Calculations on MnCoAs (space group P-62m) with r2SCAN meta-GGA yield a ⟨V_Bader⟩(Mn) of 10.8 Å³, a ⟨V_Bader⟩(Co) of 11.7 Å³ and a ⟨V_Bader⟩(As) of 16.9 Å³.
With r2SCAN meta-GGA, we obtain for Ta2Nb5W (space group I4/mmm) a ⟨V_Bader⟩(Ta) of 18.8 Å³, a ⟨V_Bader⟩(Nb) of 16.6 Å³ and a ⟨V_Bader⟩(W) of 21.2 Å³.
Calculations on Ni₅Ge₂ (space group C2/c, #15) with r2SCAN meta-GGA yield a ⟨V_Bader⟩(Ni) of 10.9 Å³ and a ⟨V_Bader⟩(Ge) of 12.6 Å³.
With r2SCAN meta-GGA, we obtain for CaCuGe₂O₆ (space group C2/c, #15) a ⟨V_Bader⟩(Ca) of 11.9 Å³, a ⟨V_Bader⟩(Cu) of 9.0 Å³, a ⟨V_Bader⟩(Ge) of 7.8 Å³ and a ⟨V_Bader⟩(O) of 13.8 Å³.
With r²SCAN+rVV10, we obtain for Ba₅As₂O₂ (space group Ima2, #46) a ⟨V_Bader⟩(Ba) of 29.5 Å³, a ⟨V_Bader⟩(As) of 49.9 Å³ and a ⟨V_Bader⟩(O) of 19.0 Å³.
With r²SCAN+U, we obtain for V₃Sb(PO₄)₄ (space group Pm, #6) a ⟨V_Bader⟩(V) of 8.5 Å³, a ⟨V_Bader⟩(Sb) of 16.1 Å³, a ⟨V_Bader⟩(P) of 2.8 Å³ and a ⟨V_Bader⟩(O) of 15.1 Å³.
Calculations on TaNb₆Rh₂ (space group C2/m, #12) with r2SCAN meta-GGA yield a ⟨V_Bader⟩(Ta) of 16.2 Å³, a ⟨V_Bader⟩(Nb) of 16.2 Å³ and a ⟨V_Bader⟩(Rh) of 20.0 Å³.
With r2SCAN meta-GGA, we obtain for BaPtGa₃ (space group I4mm, #107) a ⟨V_Bader⟩(Ba) of 24.9 Å³, a ⟨V_Bader⟩(Pt) of 26.8 Å³ and a ⟨V_Bader⟩(Ga) of 19.1 Å³.
With r²SCAN+rVV10, we obtain for Na2AgBiBr6 (space group R3) a ⟨V_Bader⟩(Na) of 9.6 Å³, a ⟨V_Bader⟩(Ag) of 20.3 Å³, a ⟨V_Bader⟩(Bi) of 22.2 Å³ and a ⟨V_Bader⟩(Br) of 38.9 Å³.
Calculations on Pd₆Zn (space group R3̄m, #166) with r2SCAN meta-GGA yield a ⟨V_Bader⟩(Pd) of 15.4 Å³ and a ⟨V_Bader⟩(Zn) of 11.3 Å³.
With r2SCAN meta-GGA, we obtain for Nd₂GeB₂O₈ (space group Pbcn, #60) a ⟨V_Bader⟩(Nd) of 16.0 Å³, a ⟨V_Bader⟩(Ge) of 7.7 Å³, a ⟨V_Bader⟩(B) of 1.2 Å³ and a ⟨V_Bader⟩(O) of 13.1 Å³.
With r2SCAN meta-GGA, we obtain for ScPTe (space group Pnma) a ⟨V_Bader⟩(Sc) of 11.1 Å³, a ⟨V_Bader⟩(P) of 21.0 Å³ and a ⟨V_Bader⟩(Te) of 31.5 Å³.